{"compound": "H2Se on Si(100)-(2×1) where every dimer carries one OH on one atom and one H on the other, the OH always on the same side of the row", "system": "coverage 0.85 per nm², intact", "method": "RPBE-D3//r2SCAN+rVV10", "remark": "not checked against measurements", "adsorption energy, defined as E(adsorbate/surface) − E(surface) − E(free adsorbate) [eV]": -0.38}
{"compound": "benzaldehyde adsorbed on amorphous SiO2 with 4.1 OH per nm²", "system": "coverage 0.69 per nm², intact", "method": "RPBE-D3//r2SCAN+rVV10", "remark": "the same calculation in r2SCAN+rVV10 missed its lab check; one small patch, and a learned potential made the glass; the surface is metastable, as it has a lower form; at best metastable, as a reacted form is lower in r2SCAN+rVV10", "adsorption energy, defined as E(adsorbate/surface) − E(surface) − E(free adsorbate) [eV]": -1.23}
{"compound": "MeNH2 adsorbed on bare α-Al2O3(0001)", "system": "coverage 0.73 per nm², intact", "method": "HSE06-D3//r2SCAN+rVV10", "adsorption energy, defined as E(adsorbate/surface) − E(surface) − E(free adsorbate) [eV]": -2.08}
{"compound": "COS on an otherwise clean Cu(111) surface", "system": "coverage 1.14 per nm², intact", "method": "vdW-DF2", "remark": "the same calculation in r2SCAN+rVV10 missed its lab check; at best metastable, as a reacted form is lower in r2SCAN+rVV10", "adsorption energy, defined as E(adsorbate/surface) − E(surface) − E(free adsorbate) [eV]": -0.22}
{"compound": "cyclic surface species cyclo[CH2CH2CH2CH2CH2CH2CHCH] on the mixed aluminum/iridium-terminated IrAl(110) face", "method": "optB88-vdW//rev-vdW-DF2", "remark": "the same calculation in rev-vdW-DF2 missed its lab check", "energy of adsorption (negative = exothermic) [eV]": -1.55, "ΔEf [CH4(g)/H2(g) reference] [eV]": 5.27}
{"compound": "HCl adsorbed on amorphous Si3N4 with 4.3 F and 4.3 NH per nm²", "system": "coverage 0.86 per nm², intact", "method": "ωB97M-V//r2SCAN+rVV10", "remark": "not checked against measurements; one small patch, and a learned potential made the glass; the surface is metastable, as it has a lower form", "adsorption energy, defined as E(adsorbate/surface) − E(surface) − E(free adsorbate) [eV]": -0.37}
{"compound": "Ru(0001) with adsorbed SiO", "method": "rev-vdW-DF2", "remark": "this method missed its lab check", "energy of adsorption (negative = exothermic) [eV]": -2.79, "ΔEf (vs. H2O(g), SiH4(g), H2(g)) [eV]": -1.48}
{"compound": "atomic O adsorbed on bare Nb(110)", "system": "coverage 0.81 per nm²", "method": "rev-vdW-DF2", "remark": "the same calculation in r2SCAN+rVV10 missed its lab check", "adsorption energy, defined as E(adsorbate/surface) − E(surface) − E(free adsorbate) [eV]": -7.96, "ΔE_ads relative to ½ O2(g) [eV]": -4.88}